Simulation summary

With r²SCAN with HSE06 band edges, we obtain for a Pt-for-La substitution in A-type La2O3 (chemical potentials referenced to the elemental phases) (remark: not checked against measurements) a ΔHf (EF = E_VBM + Eg/2) of 8.00 eV and a favored charge state for the Fermi level at the gap center of -1 e. Calculations on the gas-phase dissociation La(NMe2)2(OH) → La(NMe2)(OH) + NMe2 with B2GP-PLYP-D3(BJ)//ωB97X-D3(BJ) (remark: not checked against measurements) yield a BDE at 0 K of 3.38 eV. Calculations on a La-for-Zr substitution in ordered Hf0.5Zr0.5O2 [P2_1] (alloy with ordered site occupancies) with DD-RSH-CAM (remark: less sure for a partly filled d or f shell; this method missed its lab check) yield a (-1/+1) CTL above the VBM of 1.55 eV and a (-1/+1) CTL below the CBM of 5.17 eV. With PBE0-D3(BJ)/SMD//B3LYP-D4, we obtain for the aqueous oxidation of the In-P bond of In(OH)2(H2O)-PH2 (a cluster model of InP) by Br2 (3 further explicit waters, etchant at 1 mol/L, an alternative to the lowest path found, multistep oxidation) (remark: this method missed its lab check; rough, as a constrained structure stands in for a saddle; the metal has fewer neighbors than in many solids, so may react far more easily than its film; the metal may hold too few waters; ωB97M-V's barriers on metals are below measured ones) a Gibbs energy of activation at 25 °C taken as the largest increase from the reactants or any preceding minimum of 13.9 kJ/mol. With LAK on r²SCAN geometries, we obtain for an O atom (bonded to 4 Ga at 1.92 to 2.23 Å) in amorphous In-Ga oxide (In:Ga = 1:5) (defect-free, quenched sample 5) (remark: such values missed their lab check; a learned potential made the glass) a ¹⁷O quadrupolar coupling constant C_Q of -2.38 MHz. Calculations on an added O atom (bonded to 3 Ga at 1.88 to 1.89 Å; 1.1 Å into the GaN from the interface at the N face (000-1) of GaN) at an N dangling bond (backed by three Ga) with O in place of the N (charge 0; 1.1 Å into the GaN from the interface at the N face (000-1) of GaN) in a stack of SiO2 on the polar faces of GaN with HSE06 ΔSCF (remark: atoms' shifts narrowly missed their lab check; one small model of the interface; includes this model's interface dipole) yield an O 1s XPS peak shift toward higher binding energy from the average position inside the amorphous SiO2 before the defect is introduced of -0.54 eV. Calculations on an O atom (bonded to 3 Zn; 3.56 Å from the defect) at interstitial H (charge +1; as a hydroxyl; nearest metals Zn at 2.2 Å, Zn at 2.4 Å, Zn at 2.4 Å, Zn at 2.5 Å and Zn at 3.2 Å) in amorphous In-Ga-Zn-O (In:Ga:Zn = 2:1:3) with DFT-r2SCAN (remark: such values missed their lab check; a learned potential made the glass; includes a lasting rearrangement of the glass) yield a ¹⁷O quadrupolar coupling constant C_Q of 4.66 MHz and an asymmetry parameter η of the electric field gradient tensor of 0.50. With HSE06 (partly with r²SCAN force constants) + T-matrix and Boltzmann transport, we obtain for a S-for-O substitution in monoclinic Ga2O3 (threefold O site, two Ga_oct neighbors, charge +2, off-center S, free-carrier scattering neglected, 1e20 cm⁻³ defects, b < c < a axis convention) (remark: the same calculation in r2SCAN missed its lab check on dopants that give free carriers; the defect's scattering is probably a little low) a lattice contribution to the thermal conductivity parallel to a at 300 K of 10.4 W/m·K, a κL along b at 300 K of 15.1 W/m·K and a lattice contribution to the thermal conductivity normal to both the a and b axes at 300 K of 13.8 W/m·K. With optB88-vdW//rev-vdW-DF2, we obtain for the reaction Zr(CH3O)(MeCp)2(CH3)* + H* → Zr(CH3O)(MeCp)(CH3)* + MeCpH* on Al-terminated D023-ZrAl3(110) (MeCpH: 1-methylcyclopentadiene) (remark: this method puts whole depositions too far uphill) a reaction energy with each species adsorbed separately of -0.28 eV. Calculations on Os migration by the vacancy mechanism in RuTi [Pm-3m] (on Ti's site, paired with a vacancy of Ti) with PBEsol on r²SCAN geometries (remark: not checked against measurements; may not be converged with the cell's size) yield a binding energy of the solute–vacancy pair (positive values mean binding) of 0.18 eV. With DFT-r2SCAN, we obtain for an O atom (bonded to 2 In and 2 Zn; 2.85 Å from the defect) (the higher in shift of 2 such) at an O vacancy with two H 4.1 and 4.2 Å away (charge 0; as two H on metals; the missing O was bonded to 4 In; the metals nearest to the vacant site are In at 2.3 Å, In at 2.6 Å, In at 2.6 Å, In at 2.8 Å and Zn at 3.0 Å) in amorphous In-Zn oxide (In:Zn = 1:2) (remark: not checked against measurements; a learned potential made the glass; with the core hole its sign may differ) an initial-state ΔBE(O 1s) vs. the O mean in the defect-free film of 0.28 eV and a change in the atom's initial-state O 1s binding energy on introducing the defect of -0.08 eV. With RPBE on r²SCAN geometries, we obtain for vacancy-mediated migration of Na in Mo3Si [Pm-3n] (substitutional on the Mo site, paired with V_Mo) (remark: not checked against measurements; activation energies built on it missed their lab check) an activation energy for migration in the [010] direction of 3.36 eV, an Em (3D), upper bound of 3.65 eV and a highest saddle-point energy for solute jumps, relative to the most stable solute–vacancy pair of 3.36 eV.